First-principles data

Formula & Symmetry & Case & Method & Remark & Substitution energy [eV] \\
\hline
Ba$_{3}$Al$_{3}$SiGe$_{2}$ & #155 & point defect Zn$_\text{Si}$, 1/4 substitution & PET-OMAD-S (machine-learned potential) & - & 0.4 \\
TaSiC$_{2}$ & #156 & point defect N$_\text{C}$ (next to 4 Ta), 1/16 substitution & DFT-PBEsol & - & -2.0 \\
GeSiO$_{4}$ & #82 & point defect Al$_\text{Si}$, 1/5 substitution & DFT-PBE & doubtful & 2.5 \\
TaWS$_{4}$ & - & vanadium at the Ta position in a sheet, 1/6 substitution & MACE-MPA-0 (machine-learned potential) & - & 0.6 \\
GaAl$_{3}$N$_{4}$ & #156 & point defect Ge$_\text{Ga}$, 1/4 substitution & DFT-PBEsol & - & 2.7 \\
SnSi$_{3}$ & #160 & point defect Sb$_\text{Si}$ (next to 3 Si and 1 Sn), 1/21 substitution & rev-vdW-DF2 & doubtful: it includes the strain energy of another functional's geometry & 0.5 \\
GeSi$_{5}$N$_{8}$ & #82 & point defect Sb$_\text{Si}$ (site 2 of 2), 1/10 substitution & DFT (LDA) & - & 5.6 \\
NbWSe$_{4}$ & #164 & point defect Cl$_\text{Se}$ (site 4 of 4), 1/24 substitution & PET-MAD-S 1.6 (machine-learned potential) & doubtful: it includes the strain energy of another functional's geometry & -1.0 \\
InAl$_{2}$P$_{2}$As & #156 & point defect Si$_\text{As}$, 1/9 substitution & DFT (LDA) & doubtful: it includes the strain energy of another functional's geometry & 2.0 \\
BaSb2O6 & P-31m & Y substituting for Ba, 1 in 6 & PET-OMat-S (machine-learned potential) & - & -0.1 \\
Ga5P2As3 & Cm & Al substituting for Ga (site 1 of 5), 1 in 15 & DFT-PBEsol & doubtful & -0.3 \\
Li$_{4}$RhH$_{4}$ & #87 & point defect O$_\text{H}$, 1/16 substitution & DFT-PBEsol & - & -3.5 \\
Hf2ZrTi2N5 & C2/m & Nb substituting for Ti, 1 in 6 & DFT-PBE & doubtful: it includes the strain energy of another functional's geometry & 1.3 \\
rock-salt TaC & - & point defect B$_\text{C}$, 1/16 substitution & DFT-r2SCAN & doubtful: it includes the strain energy of another functional's geometry & 0.1 \\
InF$_{3}$ & #167 & point defect Ga$_\text{In}$, 1/8 substitution & optB88-vdW & - & -0.3 \\
SiGe & #166 & point defect Sb$_\text{Ge}$, 1/14 substitution & DFT (LDA) & doubtful: it includes the strain energy of another functional's geometry & 0.9 \\
Ni$_{4}$As$_{3}$Se$_{5}$ & #146 & point defect Mg$_\text{Ni}$ (next to 3 As and 3 Se), 1/8 substitution & PET-OMat-S (machine-learned potential) & - & 0.0 \\
SrAuSi3 & I4mm & Pd substituting for Au, under +0.75% of biaxial strain in the (001) plane (on the ordered crystal's own axes), 1 in 9 & DFT-PBEsol & - & -0.8 \\
CuGaSiO4 & Cc & Pb substituting for Cu, 1 in 6 & DFT-PBE & - & 0.0 \\
Rb4Au7Sn2 & R-3m & K substituting for Rb (17-fold site), 1 in 8 & PET-MAD-S 1.6 (machine-learned potential) & - & 0.1 \\
SnPtSe$_{4}$ & #10 & point defect Sb$_\text{Se}$ (next to 1 Pt and 2 Sn), 1/16 substitution & PET-OMat-S (machine-learned potential) & doubtful: it includes the strain energy of another functional's geometry & 1.0 \\
sulvanite (Cu$_{3}$VS$_{4}$) & - & point defect Sn$_\text{V}$, 1/4 substitution & DFT-PBE & - & 4.4 \\
Ba$_{2}$Zr$_{7}$O$_{16}$ & #148 & point defect Ta$_\text{Zr}$ (6-fold site), 1/7 substitution & RPBE & - & 2.6 \\
SnSiC$_{2}$ & #122 & point defect Ga$_\text{Sn}$, 1/8 substitution & r2SCAN+rVV10 & doubtful: it includes the strain energy of another functional's geometry & 0.4 \\